DFT results

At the B2GP-PLYP-D3(BJ)//ωB97X-D3(BJ) level, the gas-phase dissociative electron attachment e⁻ + Sb(SiMe3)3 → Sb(SiMe3)2⁻ + SiMe3 (remark: not checked against measurements) shows a thermochemical reaction threshold ΔE(0 K) of 1.08 eV.
According to r2SCAN-D4//ωB97X-D3(BJ), the gas-phase dissociative electron attachment e⁻ + SiHMeCl2 → SiHMeCl + Cl⁻ (remark: not checked against measurements) has a thermochemical reaction threshold ΔE(0 K) of 1.16 eV.
At the r2SCAN-D4//ωB97X-D3(BJ) level, gas-phase dissociative attachment (e + Si(OH) → OH + Si⁻) (remark: not checked against measurements) shows a thermochemical reaction threshold ΔE(0 K) of 3.45 eV.
According to PBE0-D3(BJ)//ωB97X-D3(BJ), the gas-phase dissociative electron attachment e⁻ + SiCl(OMe) → SiCl + OCH3⁻ (remark: not checked against measurements) has a thermochemical reaction threshold ΔE(0 K) of 3.18 eV.
According to ωB97M-V//ωB97X-D3(BJ), the gas-phase dissociative electron attachment e⁻ + ZrHF → ZrH⁻ + F (remark: not checked against measurements) has a thermochemical reaction threshold ΔE(0 K) of 6.04 eV.
According to ωB97M-V//ωB97X-D3(BJ), the gas-phase ion-pair formation e⁻ + TaF5(NCMe) → TaF5⁻ + MeCN⁺ + e⁻ (NCMe: acetonitrile) (remark: not checked against measurements) has a thermochemical reaction threshold ΔE(0 K) of 11.65 eV.
According to ωB97M-V//ωB97X-D3(BJ), the gas-phase dissociative electron attachment e⁻ + GaMe2(OH2) → GaMe(OH2)⁻ (as loosely held pieces) + CH3 (remark: not checked against measurements) has a thermochemical reaction threshold ΔE(0 K) of 1.48 eV.
At the ωB97M-V//ωB97X-D3(BJ) level, the reaction BiOCl(g) + e⁻ → BiO⁻(g) + Cl(g) (remark: not checked against measurements) shows a thermochemical reaction threshold ΔE(0 K) of 1.59 eV.